{"compound": "Be2GeO4", "space_group": "I-42d", "method": "r²SCAN", "atomic volume [Å3/atom]": 8.7}
{"compound": "Ca6FeN5", "space_group": "P6_3/mcm", "method": "r²SCAN", "atomic volume [Å3/atom]": 17.0}
{"compound": "Th3Sn2S3", "space_group": "I4/mmm", "method": "r²SCAN+rVV10", "atomic volume [Å3/atom]": 24.2}
{"compound": "Ra7BaPd2Te2", "space_group": "P2_1/m", "method": "r²SCAN+rVV10", "atomic volume [Å3/atom]": 52.6}
{"compound": "Ag2CdSiTe4", "space_group": "Pmn2_1", "method": "r²SCAN", "atomic volume [Å3/atom]": 31.5}
{"compound": "YbB", "space_group": "Cmcm", "method": "r²SCAN+D4", "atomic volume [Å3/atom]": 17.7}
{"compound": "GeOF2", "space_group": "Cc", "method": "HSE06", "atomic volume [Å3/atom]": 12.4}
{"compound": "TiVTc4", "space_group": "P4/mmm", "method": "PBEsol", "atomic volume [Å3/atom]": 14.0}